{"formula": "Y2Mg3Ru", "sg": "P4/mmm", "xc": "DFT (r2SCAN)", "ρ [g/cc]": 4.11, "ΔE vs. competing phases [meV/atom]": 2, "atomization energy per atom [eV/atom]": 3.49, "DOS(E_F) [per eV per atom]": 0.44}
{"formula": "cubic Li2MgBi", "sg": "Fm-3m, #225", "xc": "r2SCAN+rVV10", "ρ [g/cc]": 4.98, "ΔE vs. competing phases [meV/atom]": 155, "atomization energy per atom [eV/atom]": 2.25, "DOS(E_F) [per eV per atom]": 0.32}
{"formula": "orthorhombic K2LiVO4", "sg": "Cmc21, #36", "xc": "DFT (r2SCAN)", "ρ [g/cc]": 2.69, "ΔE vs. competing phases [meV/atom]": 10, "atomization energy per atom [eV/atom]": 4.85}
{"formula": "orthorhombic Cu2In2O5", "sg": "Pna21, #33", "xc": "r2SCAN+U", "ρ [g/cc]": 6.77, "ΔE vs. competing phases [meV/atom]": 10}